First-principles data

formula & case & theory & remark & core-level Ir 4f7/2 binding energy (from the Fermi level, calibrated to one measured line) [eV] & core-level Ir 4f7/2 binding-energy shift (relative to the substrate's own line) [eV] \\
\hline
Ir(111), with a quarter layer of O in fcc hollows (2×2) & surface Ir atom (bonded to 9 Ir, and to Cl of the adsorbate; 1.2 Å below the adsorbate-free surface's top heavy atom; one of 3 alike) beside reacted GeCl4 (split into ClGe (on Ir) and 3 × Cl (on Ir)), coverage 0.98 per nm² & PBEsol ΔSCF on r2SCAN+rVV10 geometries & its lab check passed, but had no case like this; other products may be lower & 60.58 & -0.23 \\